Calculated properties

* Al(EtCp)(CH3)2 adsorbed on Al-terminated NiAl(100): detailed balance with unit sticking on rev-vdW-DF2 (remark: this method missed its lab check on binding energies; an adsorbate's ring lies on the surface, and has nearly left its metal) log₁₀ of the desorption rate coefficient in s⁻¹ at 200 °C -10.1, log₁₀ of the desorption rate coefficient in s⁻¹ at 300 °C -4.7, log₁₀ of the desorption rate coefficient in s⁻¹ at 400 °C -1.0
* one C atom on free-standing graphene with a Stone-Wales defect: RPBE-D3(0) on r2SCAN+rVV10 geometries (remark: r2SCAN+rVV10 missed the one such barrier measured; bonds of the sheet break open; a trap on the path costs more to leave; only between two bound sites, not for getting free; leaving the opening costs more; changing places with one of the sheet's atoms may be far easier; partly strain, at r2SCAN+rVV10's lattice constant) energy barrier for passing through the sheet from the landing site 0.49 eV
* first transition state in the aqueous cleavage of the Si-N bond of SiF2-NH in the ring SiF2NH(SiH2NH) (a cluster model of silicon nitride) by HF2⁻, 3 further explicit waters, etchant at 1 mol/L, associative path; at this point: Si-F forms: B3LYP-D4/C-PCM Si–N distance to the leaving group 1.719 Å, imaginary frequency magnitude 47 cm-1, Si···F distance for the bond being formed 2.558 Å, angle between the forming bond and the leaving-group bond 167 deg
* the reaction SiCH3* → CH3* + Si* on Ni-terminated δ-Ni2Si(100) (axes b < a < c) precovered with 2.9 PF3 per nm², 1.05 nm² cell: harmonic transition-state theory on rev-vdW-DF2 (remark: this method missed its lab check on clean surfaces' barriers) 200 °C forward rate constant, log10(k/s⁻¹) 0.8, 300 °C forward rate constant, log10(k/s⁻¹) 3.0, 400 °C forward rate constant, log10(k/s⁻¹) 4.5, log₁₀(k_−1/s⁻¹), reverse step, per site with θ = 1 for each reacting adsorbate, T = 300 °C 6.3
* Si(001)-(2×1) with all other surface sites capped by H, reaction BH3(g) → BH2* + H* (dissociative adsorption) at the two atoms of one dimer (bare Si and bare Si), in-plane supercell area 2.36 nm²: RPBE//r2SCAN+rVV10 (remark: r2SCAN+rVV10 missed its lab check on barriers; a higher saddle may lie on the way; the saddle covers only a later part of the step; the saddle covers only part of the step) reverse barrier 0.07 eV
* initially bare Cu(111), then modified (added S: 1.5 per nm²), recoil ejection of CuS from the surface, kick along the outward normal to the group CuS as a whole with ligands that it shared with its neighbours, which has 9 Cu-Cu and 2 S-Cu bonds to the surface and whose Cu lies 1.60 Å below the highest atom, 0.66 nm² cell at 0 K: r²SCAN ⟨d(Cu-Cu)⟩ to the surface before the kick 2.55 Å, mean S–Cu anchoring bond length, pre-kick 2.21 Å, initial Cu-S bond length within the group 2.22 Å, group Bader charge q_Bader before recoil -0.47 e, pre-kick Bader charge of the kicked Cu 0.13 e, pre-recoil average Bader net charge of the copper atoms bonded to it 0.03 e
* Si–O bond cleavage in SiF₃-OSiH₃ (a cluster model of SiO₂) by HF₂⁻ in aqueous solution, associative pathway, second alternative to the lowest one located, 4 additional explicit waters, etchant concentration 1 mol/L: r2SCAN-D4/SMD//B3LYP-D4 (remark: this method missed its lab check; rough, as a constrained structure stands in for a saddle) activation free energy at 25 °C (largest rise from the reactants or any earlier minimum) 31.0 kJ mol⁻¹
* the reaction SiH3Cl* → SiH2Cl* + H* on Si/Ti-terminated Ti5Si3(0001): harmonic transition-state theory on RPBE//rev-vdW-DF2 (remark: the program warned about an electronic state; the saddle has no imaginary mode on a rigid slab; the barrier may be too low, as DFT didn't follow the whole path; it probably has a faster way to split) 200 °C forward rate constant, log10(k/s⁻¹) 9.3, 300 °C forward rate constant, log10(k/s⁻¹) 10.0, 400 °C forward rate constant, log10(k/s⁻¹) 10.4, log₁₀(k_−1/s⁻¹), reverse step, per site with θ = 1 for each reacting adsorbate, T = 300 °C 1.2
* HfO₂ (amorphous, bare surface), C atom (in C3H9Si; bonded to 3 H and Si; C-Si 1.90 Å) of reacted SiMe3Cl (split into C3H9Si (on O) and Cl (on Hf)), at a coverage of 0.84/nm²: r2SCAN+rVV10 (remark: one small patch, and a learned potential made the glass; other products may be lower) smallest bonded C–H distance 1.09 Å, longest C–H bond length 1.10 Å, height relative to the topmost heavy atom of the surface before adsorption 0.7 Å
* regular Si-O bond near the interface of HfO2/nitrided SiO2 on Si(001), 1.4 Å into the amorphous SiO2 from interface 2, the first interface of SiO2 with HfO2, total charge 0, reaction: Si-O + H2 → Si-H + H-O: r2SCAN+rVV10 + transition-state theory with a kT/h prefactor (remark: one path at one site in one model; an end point may not be fully relaxed; the path dips below its start; the reactants have a lower arrangement; not checked against measurements) log10 of the forward rate constant (s⁻¹) from the ZPE-corrected barrier at 125 °C -14.5, log10 of the forward rate constant (s⁻¹) from the ZPE-corrected barrier at 400 °C -3.1
* Ag4/Rh(111), lowest-energy isomer identified, without surface reaction: r2SCAN+rVV10 (remark: this method missed its lab check; the slab's magnetism may be an artefact) E_b/n relative to isolated adatoms (positive = attractive) 0.21 eV, dissociation energy for loss of one atom as an isolated adatom 0.32 eV, formation energy per atom with respect to bulk metal 0.09 eV, average energy per atom needed to remove all atoms of the cluster from the surface to vacuum as free atoms 3.08 eV, fragmentation energy into adsorbed clusters of 2 and 2 atoms 0.50 eV
* amorphous Ga2O3, Ga atom (bonded to 5 O; to 4 O without the defect; 2.59 Å from the defect) at interstitial H (charge -1; as a hydroxyl; nearest metals Ga at 2.4 Å, Ga at 2.6 Å, Ga at 2.6 Å, Ga at 2.7 Å and Ga at 2.8 Å): LAK on r2SCAN geometries (remark: such values missed their lab check; a learned potential made the glass; metals trap two of the electrons; includes a lasting rearrangement of the glass) C_Q (e²qQ/h) of ⁷¹Ga 17.1 MHz
* indium gallium oxide (amorphous, 1 In per 5 Ga), In atom (neighbours O at 2.16, 2.17, 2.22 and 2.23 Å; nearest metal Ga at 3.14 Å; 4.79 Å from the defect) with the most spin in its sphere at an O vacancy holding one H (charge 0; as H on metal; the missing O was bonded to 1 In and 2 Ga; nearest metals Ga at 1.9 Å, In at 2.2 Å, Ga at 2.3 Å, Ga at 3.1 Å and Ga at 3.5 Å): HSE06 on r2SCAN geometries (remark: a learned potential made the glass; this form is never the stable one in HSE06) l = 0 component of the spin population in the atom's PAW augmentation sphere 0.137 electrons, n_p↑ − n_p↓ within the atomic PAW sphere 0.072 electrons, d contribution to the atomic spin moment inside the PAW sphere 0.009 electrons
* antipolar orthorhombic (Pbca) HfO2 with La on 3.12% of the cation sites and P on 3.12% of the cation sites, stress-free, one quasi-random Hf30LaPO64 cell: r2SCAN+rVV10 average Bader charge of La 2.15 e, average Bader charge of Hf 2.73 e, average Bader charge of P 3.83 e, average Bader charge of O -1.37 e
* gas-phase dissociative electron attachment e⁻ + TeMe(OSiMe3) → Te(OSiMe3)⁻ + CH3: CCSD(T)//ωB97X-D3(BJ) (remark: not checked against measurements) thermochemical onset at 0 K 0.18 eV
* niobium disilicide (#180), neutral Nb monovacancy (VNb), element-rich limits at μ_i = μ_i(pure element) or where a vacancy formation energy reaches zero, other compounds neglected: PBEsol on r2SCAN geometries (remark: not checked against measurements) defect formation energy (Nb-rich) 3.84 eV, defect formation energy (Si-rich) 1.87 eV